{"compound": "Cu", "space_group": "Fm-3m", "system": "step along [010] on the (100) surface, 1 ML high, unreconstructed", "method": "RPBE on rescaled PBEsol geometries", "remark": "not checked against measurements; not resolved from the numerical error", "step-step repulsion strength A (energy per length A/w² at step spacing w) [meV Å]": 138}
{"compound": "Ir", "space_group": "Fm-3m", "system": "step along [1-10] on the (110) surface, unreconstructed, one layer high", "method": "RPBE on rescaled PBEsol geometries", "remark": "not checked against measurements; not converged with the slab's thickness or the k-mesh; the unreconstructed terrace may be unstable against steps; not resolved from the numerical error", "step-step repulsion strength A (energy per length A/w² at step spacing w) [meV Å]": 403}